Computed values

| Formula | System | Functional | Remark | Initial-state O 1s binding-energy shift (relative to its element's mean in the defect-free film) [eV] | Initial-state O 1s binding-energy shift (relative to the same atom without the defect) [eV] |
|---|---|---|---|---|---|
| reduced-density amorphous InGaZnO4 (ρ = 5.53 g cm⁻³) | O atom (bonded to 1 In, 1 Ga and 2 Zn; to 1 In, 1 Ga and 1 Zn without the defect; 3.95 Å from the defect) at an O vacancy (charge +2; the missing O was bonded to 1 In and 3 Zn; nearest metals Zn at 2.1 Å, In at 2.2 Å, Zn at 2.7 Å, Zn at 2.8 Å and Ga at 3.3 Å) | r2SCAN | not checked against measurements; a learned potential made the glass; without the cell's charged background, about 0.2 eV higher per unit of positive charge; with the core hole its sign may differ | 0.16 | 0.20 |